CdHgTe2 (P3m1) by PBEsol → cell volume per atom 34.5 Å3/atom
ZrTi2PdSi4 (Pm) by PBEsol → cell volume per atom 15.4 Å3/atom